Calculated properties

Q: What does optB88-vdW give for D019 WCo3 (P63/mmc)?
A: The electronic density of states near the Fermi level (within about 0.2 eV) is 0.735 states/eV per atom, the spin polarization near E_F is -8.87 % and the maximum local spin moment is 0.353 μB.

Task: estimate the rSCAN result for LaZn2InGe (Imm2).
Answer: electronic density of states near the Fermi level (within about 0.2 eV) 0.373 states/eV per atom

Q: What does HSE06 hybrid DFT give for Mg4IrAuSn2 (P-6m2)?
A: The electronic density of states near the Fermi level (within about 0.2 eV) is 0.200 states/eV per atom.

Task: estimate the rVV10 result for Sn2TiSe6 (C2/m).
Answer: electronic density of states near the Fermi level (within about 0.2 eV) 0.365 states/eV per atom

Q: What does HSE06 hybrid DFT give for RuAg4 (R-3m) (on the lattice of RuPt4)?
A: The electronic density of states near the Fermi level (within about 0.2 eV) is 0.331 states/eV per atom and the spin polarization near E_F is -24.11 %.

Q: What does DFT (PBEsol) give for LaYAuZn (F-43m)?
A: The electronic density of states near the Fermi level (within about 0.2 eV) is 0.862 states/eV per atom, the average Fermi velocity is 3.957 10⁵ m/s, the Voigt–Reuss–Hill shear modulus is 23.65 GPa, the isotropic Young's modulus in the Voigt–Reuss–Hill (VRH) scheme is 63.84 GPa, the C11 is 95.11 GPa and the C12 is 58.55 GPa.

Q: What does DFT-LDA give for VAu4 (I4/mmm)?
A: The electronic density of states near the Fermi level (within about 0.2 eV) is 0.621 states/eV per atom.

Task: estimate the r2SCAN meta-GGA result for Cu2Tl2STe3 (C2).
Answer: electronic density of states near the Fermi level (within about 0.2 eV) 0.090 states/eV per atom